DFT results

Q: What does PBEsol on r2SCAN+rVV10 geometries give for a free-standing (001) film of 5 cation layers cut from rutile (P42/mnm) TiO2 (bare) (remark: not checked against measurements; these methods wrongly put other TiO2 phases below rutile)?
A: The excess energy over the rutile-type (P42/mnm) bulk crystal is 901.8 meV per cation.